First-principles data

With DFT-r2SCAN, we obtain for CaCu4Al8 (space group I4/mmm, #139) a phonon-limited resistivity at 300 K along the most conductive direction (r2SCAN, with any spin-orbit correction) of 9.91 μΩ cm.
With DFT-r2SCAN, we obtain for LaB2C2 (space group P4/mbm, #127) a phonon-limited resistivity at 300 K along the most conductive direction (r2SCAN, with any spin-orbit correction) of 11.85 μΩ cm.
Calculations on D019 MoRh3 (space group P63/mmc, #194) with DFT-r2SCAN yield a phonon-limited resistivity at 300 K along the most conductive direction (r2SCAN, with any spin-orbit correction) of 19.45 μΩ cm.
With DFT-r2SCAN, we obtain for V5SiC2 (space group Immm, #71) a phonon-limited resistivity at 300 K along the most conductive direction (r2SCAN, with any spin-orbit correction) of 21.35 μΩ cm.
Calculations on Sr2CuSi3 (space group Fmmm, #69) with DFT-r2SCAN yield a phonon-limited resistivity at 300 K along the most conductive direction (r2SCAN, with any spin-orbit correction) of 32.07 μΩ cm.
With DFT-r2SCAN, we obtain for TiVGaC (space group P-3m1, #164) a phonon-limited resistivity at 300 K along the most conductive direction (r2SCAN, with any spin-orbit correction) of 30.28 μΩ cm.
With DFT-r2SCAN, we obtain for rock salt TiC (space group Fm-3m, #225) a phonon-limited resistivity at 300 K along the most conductive direction (r2SCAN, with any spin-orbit correction) of 11.70 μΩ cm.
Calculations on orthorhombic NiSi (space group Pnma, #62) with DFT-r2SCAN yield a phonon-limited resistivity at 300 K along the most conductive direction (r2SCAN, with any spin-orbit correction) of 8.71 μΩ cm.
With DFT-r2SCAN, we obtain for ScZr3N4 (space group R-3m) (spin-orbit: if heavy) a phonon-limited resistivity at 300 K along the most conductive direction (r2SCAN, with any spin-orbit correction) of 16.65 μΩ cm, a resistivity anisotropy ρ_max/ρ_min (r2SCAN, with any spin-orbit correction) of 1.48, a ρ_ph(77 K) from Ziman's formula (r2SCAN, with any SOC correction) of 1.55 μΩ cm, a phonon-limited TCR at 300 K (r2SCAN, including any SOC correction) of 0.438 % per K, an electron Drude lifetime τ_D at T = 300 K from r2SCAN, with spin–orbit correction if any of 5.6 fs and an unscreened free-carrier plasma energy (r2SCAN meta-GGA, any SOC correction included) of 6.87 eV.
With DFT-r2SCAN, we obtain for anti-NiAs-type RhB a phonon-limited resistivity at 300 K along the most conductive direction (r2SCAN, with any spin-orbit correction) of 5.75 μΩ cm.
Calculations on La8Ge5S (space group I-4, #82) with DFT-r2SCAN yield a phonon-limited resistivity at 300 K along the most conductive direction (r2SCAN, with any spin-orbit correction) of 318.57 μΩ cm.
With DFT-r2SCAN, we obtain for Sc5ZrN4 (space group C2/m) a phonon-limited resistivity at 300 K along the most conductive direction (r2SCAN, with any spin-orbit correction) of 19.58 μΩ cm.
Calculations on La3ZnO (space group Imma, #74) with DFT-r2SCAN yield a phonon-limited resistivity at 300 K along the most conductive direction (r2SCAN, with any spin-orbit correction) of 91.70 μΩ cm.
With DFT-r2SCAN, we obtain for ScNb2C3 (space group P-3m1, #164) (spin-orbit: if heavy) a phonon-limited resistivity at 300 K along the most conductive direction (r2SCAN, with any spin-orbit correction) of 29.57 μΩ cm, a resistivity anisotropy ρ_max/ρ_min (r2SCAN, with any spin-orbit correction) of 1.36, a Ziman resistivity ρ_e-ph at T = 77 K of 3.53 μΩ cm, a phonon-limited TCR at 300 K (r2SCAN, including any SOC correction) of 0.441 % per K, an electron Drude lifetime τ_D at T = 300 K from r2SCAN, with spin–orbit correction if any of 6.2 fs and an unscreened free-carrier plasma energy (r2SCAN meta-GGA, any SOC correction included) of 4.70 eV.
With DFT-r2SCAN, we obtain for Sc2PdCu2 (space group I4/mmm, #139) a phonon-limited resistivity at 300 K along the most conductive direction (r2SCAN, with any spin-orbit correction) of 11.37 μΩ cm.
Calculations on Ti4GaC3 (space group P63/mmc, #194) with DFT-r2SCAN yield a phonon-limited resistivity at 300 K along the most conductive direction (r2SCAN, with any spin-orbit correction) of 13.97 μΩ cm.
With DFT-r2SCAN, we obtain for Mo2C (space group P-31m, #162) a phonon-limited resistivity at 300 K along the most conductive direction (r2SCAN, with any spin-orbit correction) of 48.25 μΩ cm.
With DFT-r2SCAN, we obtain for Ti5O (space group C2/c, #15) a phonon-limited resistivity at 300 K along the most conductive direction (r2SCAN, with any spin-orbit correction) of 69.77 μΩ cm.
Calculations on Ti3GeN2 (space group P63/mmc, #194) with DFT-r2SCAN yield a phonon-limited resistivity at 300 K along the most conductive direction (r2SCAN, with any spin-orbit correction) of 41.05 μΩ cm.
Calculations on Cu8Be (space group I4/mmm, #139) with DFT-r2SCAN yield a phonon-limited resistivity at 300 K along the most conductive direction (r2SCAN, with any spin-orbit correction) of 3.12 μΩ cm.
With DFT-r2SCAN, we obtain for Ti3SiC2 (space group P63/mmc, #194) a phonon-limited resistivity at 300 K along the most conductive direction (r2SCAN, with any spin-orbit correction) of 17.21 μΩ cm.
Calculations on Tm3InO (space group Pm-3m, #221) with DFT-r2SCAN yield a phonon-limited resistivity at 300 K along the most conductive direction (r2SCAN, with any spin-orbit correction) of 31.65 μΩ cm.
With DFT-r2SCAN, we obtain for Sc2InS4 (space group Fd-3m) a phonon-limited resistivity at 300 K along the most conductive direction (r2SCAN, with any spin-orbit correction) of 139.35 μΩ cm.
When TiN (Fm-3m) is measured, the plasma energy is 7 eV. Calculations on TiN (spin-orbit: if heavy) with DFT-r2SCAN yield a phonon-limited resistivity at 300 K along the most conductive direction (r2SCAN, with any spin-orbit correction) of 16.48 μΩ cm, a resistivity anisotropy ρ_max/ρ_min (r2SCAN, with any spin-orbit correction) of 1.00, a ρ_ph(77 K) from Ziman's formula (r2SCAN, with any SOC correction) of 1.19 μΩ cm, a phonon-limited TCR at 300 K (r2SCAN, including any SOC correction) of 0.435 % per K, an electron mean free time in the Drude model at 300 K of 4.8 fs and a plasma energy ħω_p (r2SCAN) of 7.86 eV.